Computed values

## Au3PdBa2 in Pmm2, orthorhombic
r2SCAN results
elastic constant C44: 14.3 GPa
elastic constant C55: 20.0 GPa
elastic constant C66: 20.9 GPa

## Y2Zn2Al in Cmmm
r2SCAN results
elastic constant C11: 121 GPa
elastic constant C12: 52.2 GPa
elastic constant C13: 58.8 GPa
elastic constant C22: 120 GPa
elastic constant C23: 46.6 GPa
elastic constant C33: 82.6 GPa